Relaxed structures from a DFT study of Mn substituting for Si at the Σ5 (210)[001] symmetric tilt grain boundary in fluorite NiSi2

They can include metastable forms and reference structures, such as a clean host or a free molecule. Learned potentials proposed many of the starting structures, and made any amorphous part.

A slab (84 Ni and 168 Si atoms), relaxed in r2SCAN with the first 42 atoms held:
252
Lattice="10.7722 0 0 5.3861 12.0437 0 0 0 38.74" pbc="T T F"
Si 4.012 5.509 17.195
Si 6.872 5.541 17.186
Si 9.374 5.605 17.165
Si 12.158 5.59 17.237
Si 12.091 11.531 17.195
Si 6.681 11.626 17.165
Si 9.465 11.612 17.237
Si 14.951 11.562 17.186
Ni 5.518 3.776 17.561
Ni 10.69 3.77 17.592
Ni 7.997 9.792 17.592
Ni 13.597 9.798 17.561
Si 9.658 1.778 18.172
Si 6.965 7.8 18.172
Si 6.601 1.78 18.279
Si 3.908 7.803 18.279
Si 2.777 2.06 18.673
Si 10.856 8.082 18.673
Si 12.164 4.05 19.293
Si 4.039 4.059 19.288
Ni 2.717 5.968 19.281
Si 9.471 10.072 19.293
Si 12.118 10.081 19.288
Ni 10.796 11.989 19.281
Si 9.286 4.133 19.361
Si 6.593 10.155 19.361
Si 6.804 3.947 19.474
Si 14.883 9.969 19.474
Ni 10.624 0.05 19.753
Ni 7.931 6.073 19.753
Si 1.223 1.742 20.458
Si 4.324 1.721 20.476
Ni 6.716 1.801 20.549
Si 9.167 1.834 20.487
Si 12.403 7.743 20.476
Ni 4.023 7.823 20.549
Si 9.302 7.764 20.458
Si 6.474 7.856 20.487
Ni 10.736 3.636 21.116
Ni 8.043 9.658 21.116
Ni 5.267 3.76 21.173
Ni 13.346 9.782 21.173
Si 9.423 1.73 6.503
Si 9.36 7.775 6.624
Si 6.979 7.874 6.558
Si 1.028 2.098 6.765
Ni 5.406 12.031 7.118
Ni 8.153 5.862 7.152
Si 9.713 4.083 7.449
Si 6.795 10.16 7.497
Si 6.584 4.148 7.569
Si 4.088 4.209 7.643
Si 12.408 9.989 7.557
Si 14.816 10.201 7.568
Ni 12.153 4.176 7.691
Ni 10.332 10.734 7.982
Ni 10.958 8.3 8.143
Ni 7.95 2.291 8.17
Ni 2.82 2.354 8.21
Ni 5.342 8.341 8.178
Si 6.606 0.353 8.616
Si 12.198 6.412 8.566
Si 3.987 6.518 8.615
Si 4.064 0.58 8.697
Si 9.372 0.545 8.766
Si 1.444 0.574 8.754
Si 6.726 6.55 8.754
Si 9.497 6.602 8.804
Ni 8.121 10.811 9.373
Ni 5.387 4.83 9.537
Ni 10.719 4.79 9.503
Ni 13.519 10.803 9.503
Si 9.531 9.075 9.764
Si 1.371 3.034 9.865
Si 6.717 3.003 9.925
Si 9.382 2.96 9.877
Si 4.06 8.981 9.932
Si 6.759 9.025 9.873
Si 12.172 8.978 9.945
Si 4.075 3 9.97
Ni 10.803 1.196 10.541
Ni 13.477 7.163 10.532
Ni 5.407 1.193 10.555
Ni 8.103 7.261 10.552
Si 6.774 11.431 11.113
Si 9.451 11.441 11.137
Si 4.039 5.43 11.205
Si 9.417 5.447 11.176
Si 12.131 5.41 11.159
Si 6.766 5.452 11.187
Si 12.127 11.45 11.15
Si 14.855 11.454 11.18
Ni 8.097 3.622 11.75
Ni 5.421 9.633 11.736
Ni 2.714 3.616 11.795
Ni 10.795 9.641 11.767
Si 1.356 1.829 12.319
Si 4.062 1.806 12.327
Si 6.75 1.813 12.312
Si 9.448 1.823 12.307
Si 4.061 7.822 12.295
Si 12.139 7.824 12.301
Si 6.767 7.852 12.324
Si 9.44 7.868 12.321
Ni 2.71 0.029 12.942
Ni 8.089 0.036 12.958
Ni 5.41 6.063 12.983
Ni 10.791 6.066 12.964
Si 6.741 4.247 13.526
Si 9.455 4.261 13.524
Si 6.763 10.278 13.516
Si 14.827 10.275 13.512
Si 4.058 4.249 13.584
Si 12.129 4.255 13.57
Si 9.444 10.274 13.562
Si 12.134 10.272 13.566
Ni 5.411 2.427 14.095
Ni 10.772 2.446 14.099
Ni 13.495 8.448 14.069
Ni 8.09 8.472 14.111
Si 6.758 0.645 14.749
Si 1.376 0.684 14.739
Si 9.427 0.659 14.737
Si 4.037 0.671 14.769
Si 4.067 6.672 14.756
Si 6.74 6.689 14.752
Si 9.457 6.712 14.752
Si 12.121 6.7 14.775
Ni 8.097 4.903 15.277
Ni 5.402 10.922 15.271
Ni 2.702 4.902 15.368
Ni 10.783 10.92 15.364
Si 4.078 3.057 15.947
Si 6.775 3.056 15.863
Si 9.421 3.095 15.858
Si 4.08 9.078 15.856
Si 6.729 9.12 15.859
Si 12.161 9.079 15.935
Si 12.105 3.087 15.953
Si 9.417 9.112 15.957
Ni 2.687 1.304 16.55
Ni 8.098 1.27 16.561
Ni 5.402 7.295 16.569
Ni 10.771 7.328 16.554
Si 12.157 5.449 21.508
Si 4.002 5.647 21.488
Si 9.464 11.471 21.507
Si 12.081 11.669 21.487
Si 9.384 5.472 21.585
Si 6.691 11.493 21.585
Si 6.712 5.464 21.666
Si 14.791 11.486 21.666
Ni 2.716 1.216 22.196
Ni 10.795 7.237 22.197
Ni 8.157 1.229 22.425
Ni 5.464 7.251 22.425
Si 1.356 3.012 22.843
Si 6.722 3.005 22.783
Si 9.435 9.033 22.843
Si 14.801 9.027 22.783
Si 4.016 3.033 22.877
Si 9.463 3.027 22.934
Si 6.77 9.049 22.934
Si 12.095 9.055 22.877
Ni 8.104 4.832 23.442
Ni 2.672 4.868 23.364
Ni 5.411 10.854 23.442
Ni 10.751 10.889 23.364
Si 1.389 0.597 24.016
Si 4.038 0.62 24.006
Si 9.468 6.619 24.016
Si 12.117 6.642 24.007
Si 6.736 0.592 24.078
Si 9.473 0.592 24.109
Si 4.043 6.614 24.079
Si 6.78 6.614 24.11
Ni 5.387 2.395 24.643
Ni 13.466 8.417 24.643
Ni 10.85 2.389 24.691
Ni 8.157 8.411 24.691
Si 4.048 4.214 25.195
Si 6.739 4.182 25.232
Si 9.46 4.192 25.241
Si 12.16 4.22 25.221
Si 6.767 10.214 25.241
Si 9.467 10.242 25.221
Si 12.127 10.236 25.195
Si 14.818 10.204 25.232
Ni 10.803 6.005 25.79
Ni 8.11 12.027 25.79
Ni 5.393 5.979 25.869
Ni 13.472 12.001 25.869
Si 4.072 1.77 26.446
Si 12.151 7.792 26.445
Si 1.395 1.758 26.468
Si 6.737 1.777 26.458
Si 9.443 1.757 26.452
Si 4.044 7.799 26.458
Si 6.75 7.779 26.452
Si 9.474 7.78 26.468
Ni 2.746 3.578 27.004
Ni 8.096 3.552 27.009
Ni 5.403 9.573 27.009
Ni 10.825 9.6 27.003
Si 9.423 5.382 27.587
Si 12.162 5.387 27.581
Si 6.73 11.404 27.587
Si 9.469 11.409 27.581
Si 6.748 5.34 27.678
Si 4.069 5.364 27.679
Si 12.148 11.386 27.678
Si 14.827 11.362 27.677
Ni 10.784 1.121 28.191
Ni 5.409 1.16 28.22
Ni 8.091 7.143 28.191
Ni 13.488 7.182 28.22
Si 1.337 2.937 28.802
Si 9.416 8.959 28.802
Si 4.051 2.945 28.889
Si 9.451 2.914 28.853
Si 6.758 8.936 28.853
Si 12.13 8.966 28.889
Si 6.77 2.968 28.96
Si 4.077 8.99 28.96
Ni 10.787 4.753 29.221
Ni 8.094 10.774 29.221
Ni 5.402 4.743 29.411
Ni 13.481 10.765 29.411
Si 3.985 0.491 29.996
Si 6.825 0.531 30.021
Si 12.064 6.513 29.996
Si 4.132 6.552 30.021
Si 9.498 0.492 30.105
Si 6.805 6.514 30.105
Si 1.238 0.384 30.211
Si 9.317 6.405 30.212
Ni 2.581 2.254 30.549
Ni 10.66 8.276 30.549
Ni 8.193 2.324 30.626
Ni 5.5 8.346 30.626
Si 9.596 4.101 31.179
Si 12.043 4.115 31.161
Si 6.903 10.123 31.179
Si 9.35 10.137 31.161
Si 4.047 4.041 31.254
Si 12.126 10.063 31.254
Ni 2.7 5.904 31.626
Ni 10.779 11.926 31.626
Si 6.527 1.874 32.073
Si 3.834 7.896 32.074
Si 4.155 1.776 32.237
Si 12.234 7.798 32.237

A slab (1 Mn, 84 Ni and 167 Si atoms, net moment 2.6 μB), relaxed in r2SCAN with the first 42 atoms held:
252
Lattice="10.7722 0 0 5.3861 12.0437 0 0 0 38.74" pbc="T T F"
Si 4.012 5.509 17.195
Si 6.872 5.541 17.186
Si 9.374 5.605 17.165
Si 12.158 5.59 17.237
Si 12.091 11.531 17.195
Si 6.681 11.626 17.165
Si 9.465 11.612 17.237
Si 14.951 11.562 17.186
Ni 5.518 3.776 17.561
Ni 10.69 3.77 17.592
Ni 7.997 9.792 17.592
Ni 13.597 9.798 17.561
Si 9.658 1.778 18.172
Si 6.965 7.8 18.172
Si 6.601 1.78 18.279
Si 3.908 7.803 18.279
Si 2.777 2.06 18.673
Si 10.856 8.082 18.673
Si 12.164 4.05 19.293
Si 4.039 4.059 19.288
Ni 2.717 5.968 19.281
Si 9.471 10.072 19.293
Si 12.118 10.081 19.288
Ni 10.796 11.989 19.281
Si 9.286 4.133 19.361
Si 6.593 10.155 19.361
Si 6.804 3.947 19.474
Si 14.883 9.969 19.474
Ni 10.624 0.05 19.753
Ni 7.931 6.073 19.753
Si 1.223 1.742 20.458
Si 4.324 1.721 20.476
Ni 6.716 1.801 20.549
Si 9.167 1.834 20.487
Si 12.403 7.743 20.476
Ni 4.023 7.823 20.549
Si 9.302 7.764 20.458
Si 6.474 7.856 20.487
Ni 10.736 3.636 21.116
Ni 8.043 9.658 21.116
Ni 5.267 3.76 21.173
Ni 13.346 9.782 21.173
Si 9.349 1.718 6.463
Si 9.586 7.36 6.471
Si 11.719 2.16 6.786
Ni 10.746 0.041 7.088
Ni 8.255 5.665 7.16
Si 9.825 3.99 7.443
Si 6.517 4.106 7.537
Si 12.389 9.95 7.536
Si 14.795 10.202 7.549
Si 6.671 10.264 7.478
Si 4.032 4.202 7.654
Ni 12.232 4.199 7.696
Ni 10.333 10.72 7.966
Ni 10.919 8.249 8.122
Mn 8.082 8.413 8.088
Ni 2.796 2.31 8.218
Ni 7.912 2.284 8.171
Ni 5.371 8.399 8.209
Si 6.589 0.345 8.613
Si 12.211 6.401 8.563
Si 6.669 6.471 8.593
Si 4.01 6.557 8.587
Si 1.425 0.532 8.727
Si 4.066 0.564 8.706
Si 9.338 0.544 8.757
Si 9.536 6.507 8.802
Ni 8.131 10.786 9.373
Ni 10.752 4.737 9.517
Ni 5.354 4.821 9.522
Ni 13.5 10.783 9.486
Si 9.637 9.123 9.838
Si 9.375 2.931 9.874
Si 1.392 2.997 9.894
Si 6.701 3.009 9.926
Si 4.064 8.982 9.932
Si 12.162 8.958 9.929
Si 4.062 2.983 9.97
Si 6.7 9.053 9.962
Ni 10.8 1.162 10.528
Ni 13.482 7.162 10.515
Ni 8.114 7.254 10.513
Ni 5.407 1.192 10.56
Si 6.763 5.46 11.144
Si 6.775 11.417 11.115
Si 9.45 11.448 11.141
Si 4.033 5.424 11.202
Si 9.424 5.441 11.165
Si 12.145 5.401 11.167
Si 14.832 11.443 11.177
Si 12.135 11.454 11.153
Ni 8.096 3.629 11.737
Ni 2.718 3.604 11.807
Ni 5.397 9.635 11.769
Ni 10.807 9.652 11.791
Si 1.349 1.82 12.316
Si 4.067 1.803 12.338
Si 6.75 1.82 12.312
Si 9.448 1.821 12.297
Si 4.049 7.814 12.299
Si 6.771 7.841 12.304
Si 12.15 7.825 12.299
Si 9.439 7.864 12.309
Ni 2.709 0.023 12.938
Ni 8.088 0.041 12.961
Ni 5.414 6.06 12.966
Ni 10.795 6.068 12.954
Si 6.743 4.248 13.518
Si 9.453 4.263 13.517
Si 6.76 10.28 13.526
Si 14.816 10.281 13.528
Si 4.064 4.246 13.584
Si 12.128 4.255 13.571
Si 9.444 10.274 13.573
Si 12.137 10.278 13.58
Ni 5.416 2.427 14.1
Ni 10.769 2.446 14.092
Ni 13.492 8.447 14.075
Ni 8.086 8.465 14.096
Si 1.374 0.684 14.738
Si 9.425 0.661 14.742
Si 6.737 6.683 14.746
Si 9.458 6.71 14.748
Si 6.759 0.646 14.754
Si 4.037 0.67 14.769
Si 4.073 6.671 14.751
Si 12.117 6.699 14.776
Ni 8.098 4.902 15.275
Ni 5.401 10.924 15.279
Ni 2.703 4.904 15.364
Ni 10.782 10.92 15.372
Si 4.078 3.057 15.947
Si 6.777 3.057 15.864
Si 9.421 3.095 15.857
Si 12.104 3.088 15.95
Si 4.08 9.076 15.859
Si 6.73 9.116 15.856
Si 12.16 9.076 15.94
Si 9.414 9.109 15.955
Ni 2.686 1.304 16.547
Ni 8.098 1.27 16.565
Ni 5.403 7.294 16.567
Ni 10.768 7.327 16.554
Si 12.157 5.449 21.508
Si 4.002 5.647 21.487
Si 9.464 11.471 21.507
Si 12.081 11.669 21.487
Si 9.384 5.472 21.585
Si 6.691 11.493 21.585
Si 6.712 5.464 21.666
Si 14.791 11.485 21.666
Ni 2.716 1.216 22.196
Ni 10.795 7.237 22.196
Ni 8.157 1.229 22.424
Ni 5.464 7.25 22.425
Si 1.356 3.011 22.842
Si 6.722 3.005 22.782
Si 9.435 9.033 22.842
Si 14.801 9.027 22.783
Si 4.016 3.033 22.877
Si 9.463 3.027 22.933
Si 6.77 9.048 22.934
Si 12.095 9.055 22.877
Ni 8.104 4.831 23.442
Ni 2.673 4.867 23.364
Ni 5.411 10.854 23.442
Ni 10.752 10.889 23.364
Si 1.389 0.596 24.016
Si 4.038 0.62 24.006
Si 9.468 6.618 24.016
Si 12.117 6.642 24.006
Si 6.736 0.591 24.078
Si 9.473 0.592 24.109
Si 4.044 6.613 24.079
Si 6.78 6.613 24.109
Ni 5.387 2.395 24.643
Ni 13.466 8.416 24.643
Ni 10.85 2.389 24.69
Ni 8.157 8.411 24.691
Si 4.049 4.213 25.195
Si 6.739 4.181 25.232
Si 9.46 4.191 25.241
Si 12.161 4.219 25.221
Si 6.767 10.213 25.241
Si 9.467 10.241 25.221
Si 12.128 10.235 25.195
Si 14.819 10.203 25.232
Ni 10.803 6.004 25.789
Ni 8.11 12.026 25.789
Ni 5.393 5.979 25.869
Ni 13.472 12.001 25.869
Si 4.072 1.769 26.445
Si 12.151 7.791 26.445
Si 1.395 1.757 26.468
Si 6.737 1.776 26.458
Si 9.444 1.756 26.452
Si 4.044 7.798 26.458
Si 6.751 7.778 26.452
Si 9.474 7.779 26.468
Ni 2.746 3.577 27.003
Ni 8.096 3.551 27.009
Ni 5.403 9.573 27.009
Ni 10.825 9.599 27.003
Si 9.424 5.381 27.587
Si 12.162 5.386 27.581
Si 6.731 11.403 27.587
Si 9.469 11.408 27.581
Si 6.749 5.34 27.677
Si 4.069 5.363 27.678
Si 12.148 11.385 27.678
Si 14.828 11.361 27.677
Ni 10.785 1.12 28.191
Ni 5.409 1.159 28.22
Ni 8.092 7.142 28.191
Ni 13.488 7.181 28.22
Si 1.337 2.936 28.802
Si 9.416 8.958 28.802
Si 4.051 2.944 28.889
Si 9.451 2.913 28.852
Si 6.758 8.935 28.853
Si 12.13 8.965 28.889
Si 6.77 2.967 28.96
Si 4.077 8.989 28.96
Ni 10.788 4.751 29.221
Ni 8.095 10.773 29.221
Ni 5.402 4.742 29.411
Ni 13.481 10.764 29.411
Si 3.985 0.49 29.995
Si 6.825 0.529 30.021
Si 12.064 6.512 29.995
Si 4.132 6.551 30.021
Si 9.498 0.491 30.104
Si 6.805 6.512 30.105
Si 1.238 0.382 30.211
Si 9.318 6.404 30.212
Ni 2.581 2.253 30.549
Ni 10.661 8.275 30.549
Ni 8.193 2.323 30.626
Ni 5.5 8.345 30.626
Si 9.596 4.1 31.179
Si 12.043 4.114 31.161
Si 6.903 10.122 31.179
Si 9.35 10.136 31.161
Si 4.048 4.04 31.254
Si 12.127 10.062 31.253
Ni 2.7 5.903 31.626
Ni 10.779 11.925 31.626
Si 6.528 1.872 32.074
Si 3.835 7.893 32.074
Si 4.156 1.774 32.237
Si 12.235 7.796 32.237

A slab (84 Ni and 168 Si atoms), relaxed in r2SCAN with the first 42 atoms held:
252
Lattice="10.7722 0 0 5.3861 12.0437 0 0 0 38.74" pbc="T T F"
Si 4.012 5.509 17.195
Si 6.872 5.541 17.186
Si 9.374 5.605 17.165
Si 12.158 5.59 17.237
Si 12.091 11.531 17.195
Si 6.681 11.626 17.165
Si 9.465 11.612 17.237
Si 14.951 11.562 17.186
Ni 5.518 3.776 17.561
Ni 10.69 3.77 17.592
Ni 7.997 9.792 17.592
Ni 13.597 9.798 17.561
Si 9.658 1.778 18.172
Si 6.965 7.8 18.172
Si 6.601 1.78 18.279
Si 3.908 7.803 18.279
Si 2.777 2.06 18.673
Si 10.856 8.082 18.673
Si 12.164 4.05 19.293
Si 4.039 4.059 19.288
Ni 2.717 5.968 19.281
Si 9.471 10.072 19.293
Si 12.118 10.081 19.288
Ni 10.796 11.989 19.281
Si 9.286 4.133 19.361
Si 6.593 10.155 19.361
Si 6.804 3.947 19.474
Si 14.883 9.969 19.474
Ni 10.624 0.05 19.753
Ni 7.931 6.073 19.753
Si 1.223 1.742 20.458
Si 4.324 1.721 20.476
Ni 6.716 1.801 20.549
Si 9.167 1.834 20.487
Si 12.403 7.743 20.476
Ni 4.023 7.823 20.549
Si 9.302 7.764 20.458
Si 6.474 7.856 20.487
Ni 10.736 3.636 21.116
Ni 8.043 9.658 21.116
Ni 5.267 3.76 21.173
Ni 13.346 9.782 21.173
Si 9.429 1.731 6.503
Si 9.366 7.776 6.624
Si 6.984 7.874 6.558
Si 1.033 2.098 6.764
Ni 5.412 12.031 7.118
Ni 8.159 5.862 7.152
Si 9.718 4.083 7.449
Si 6.801 10.16 7.497
Si 6.59 4.148 7.569
Si 4.093 4.209 7.643
Si 12.414 9.989 7.557
Si 14.822 10.201 7.568
Ni 12.158 4.177 7.692
Ni 10.337 10.734 7.982
Ni 10.964 8.3 8.143
Ni 7.955 2.291 8.17
Ni 2.825 2.354 8.21
Ni 5.347 8.341 8.178
Si 6.611 0.353 8.616
Si 12.203 6.412 8.566
Si 3.992 6.518 8.615
Si 4.07 0.58 8.696
Si 9.377 0.544 8.765
Si 1.449 0.574 8.754
Si 6.732 6.55 8.754
Si 9.502 6.602 8.804
Ni 8.127 10.811 9.373
Ni 5.392 4.83 9.537
Ni 10.724 4.79 9.503
Ni 13.524 10.803 9.503
Si 9.536 9.075 9.763
Si 1.376 3.034 9.865
Si 6.722 3.003 9.925
Si 9.387 2.96 9.877
Si 4.065 8.981 9.931
Si 6.764 9.025 9.873
Si 12.177 8.978 9.945
Si 4.08 3 9.97
Ni 10.808 1.196 10.541
Ni 13.482 7.163 10.532
Ni 5.412 1.193 10.555
Ni 8.108 7.261 10.552
Si 6.778 11.431 11.113
Si 9.456 11.442 11.138
Si 12.131 11.45 11.15
Si 4.043 5.43 11.204
Si 9.422 5.447 11.176
Si 12.135 5.41 11.159
Si 6.771 5.452 11.187
Si 14.86 11.454 11.18
Ni 8.101 3.622 11.75
Ni 5.425 9.634 11.736
Ni 2.718 3.616 11.795
Ni 10.799 9.641 11.766
Si 1.359 1.83 12.319
Si 4.066 1.806 12.326
Si 6.754 1.814 12.313
Si 9.452 1.823 12.306
Si 4.065 7.822 12.295
Si 12.143 7.824 12.301
Si 6.77 7.852 12.324
Si 9.444 7.868 12.322
Ni 2.713 0.029 12.942
Ni 8.093 0.036 12.958
Ni 5.413 6.063 12.983
Ni 10.795 6.066 12.964
Si 6.744 4.247 13.526
Si 9.458 4.261 13.524
Si 6.765 10.278 13.516
Si 14.83 10.275 13.511
Si 4.061 4.25 13.584
Si 12.132 4.255 13.57
Si 9.447 10.274 13.561
Si 12.137 10.273 13.566
Ni 5.414 2.427 14.095
Ni 10.775 2.446 14.099
Ni 13.498 8.448 14.069
Ni 8.092 8.472 14.111
Si 6.76 0.645 14.749
Si 1.378 0.683 14.739
Si 9.429 0.66 14.738
Si 4.039 0.671 14.77
Si 4.069 6.672 14.756
Si 6.742 6.69 14.752
Si 9.459 6.712 14.752
Si 12.123 6.7 14.775
Ni 8.099 4.903 15.277
Ni 5.404 10.923 15.271
Ni 2.703 4.902 15.368
Ni 10.785 10.92 15.364
Si 4.079 3.057 15.946
Si 6.776 3.056 15.864
Si 9.423 3.095 15.858
Si 4.081 9.078 15.857
Si 6.73 9.12 15.859
Si 12.163 9.079 15.935
Si 12.106 3.087 15.953
Si 9.418 9.112 15.958
Ni 2.688 1.304 16.55
Ni 8.098 1.27 16.561
Ni 5.402 7.295 16.569
Ni 10.772 7.328 16.554
Si 12.156 5.45 21.508
Si 4.002 5.648 21.488
Si 9.463 11.472 21.507
Si 12.082 11.67 21.488
Si 9.384 5.472 21.585
Si 6.691 11.494 21.585
Si 6.711 5.465 21.666
Si 14.79 11.486 21.666
Ni 2.715 1.217 22.196
Ni 10.795 7.239 22.197
Ni 8.157 1.231 22.425
Ni 5.464 7.252 22.425
Si 1.356 3.013 22.843
Si 6.722 3.007 22.783
Si 9.435 9.035 22.843
Si 14.801 9.029 22.783
Si 4.015 3.035 22.877
Si 9.463 3.029 22.934
Si 6.77 9.051 22.934
Si 12.094 9.057 22.877
Ni 8.104 4.834 23.442
Ni 2.672 4.87 23.365
Ni 5.411 10.856 23.442
Ni 10.751 10.892 23.364
Si 1.388 0.599 24.016
Si 4.038 0.623 24.006
Si 9.467 6.621 24.017
Si 12.117 6.645 24.007
Si 6.736 0.595 24.078
Si 9.473 0.595 24.11
Si 4.043 6.616 24.079
Si 6.78 6.617 24.11
Ni 5.386 2.398 24.644
Ni 13.465 8.42 24.643
Ni 10.85 2.393 24.691
Ni 8.157 8.414 24.691
Si 4.048 4.217 25.195
Si 6.739 4.185 25.232
Si 9.46 4.196 25.242
Si 12.16 4.223 25.221
Si 6.767 10.217 25.241
Si 9.467 10.245 25.221
Si 12.127 10.239 25.195
Si 14.818 10.207 25.232
Ni 10.802 6.009 25.79
Ni 8.109 12.031 25.79
Ni 5.392 5.983 25.87
Ni 13.471 12.005 25.869
Si 4.072 1.774 26.446
Si 12.151 7.796 26.446
Si 1.395 1.762 26.468
Si 6.737 1.781 26.458
Si 9.443 1.761 26.452
Si 4.043 7.803 26.458
Si 6.75 7.783 26.452
Si 9.474 7.784 26.468
Ni 2.746 3.583 27.004
Ni 8.095 3.556 27.009
Ni 5.402 9.578 27.009
Ni 10.825 9.604 27.004
Si 9.423 5.387 27.587
Si 12.162 5.392 27.581
Si 6.73 11.409 27.587
Si 9.469 11.414 27.581
Si 6.748 5.345 27.678
Si 4.068 5.369 27.679
Si 12.147 11.39 27.679
Si 14.827 11.367 27.678
Ni 10.784 1.127 28.191
Ni 5.408 1.165 28.221
Ni 8.091 7.148 28.191
Ni 13.487 7.187 28.221
Si 1.336 2.943 28.803
Si 9.415 8.964 28.802
Si 4.051 2.95 28.89
Si 9.451 2.919 28.853
Si 6.758 8.941 28.853
Si 12.13 8.972 28.89
Si 6.77 2.973 28.961
Si 4.077 8.995 28.961
Ni 10.787 4.758 29.221
Ni 8.094 10.78 29.221
Ni 5.401 4.749 29.412
Ni 13.48 10.771 29.412
Si 3.984 0.497 29.996
Si 6.825 0.536 30.022
Si 12.063 6.519 29.996
Si 4.132 6.558 30.022
Si 9.498 0.497 30.105
Si 6.804 6.519 30.105
Si 1.238 0.389 30.212
Si 9.317 6.411 30.212
Ni 2.58 2.26 30.55
Ni 10.659 8.282 30.55
Ni 8.193 2.33 30.627
Ni 5.5 8.352 30.627
Si 9.596 4.107 31.179
Si 12.042 4.121 31.161
Si 6.903 10.129 31.179
Si 9.349 10.143 31.161
Si 4.047 4.047 31.255
Si 12.126 10.069 31.254
Ni 2.699 5.91 31.626
Ni 10.779 11.932 31.626
Si 6.527 1.88 32.074
Si 3.834 7.902 32.074
Si 4.154 1.781 32.237
Si 12.234 7.803 32.237
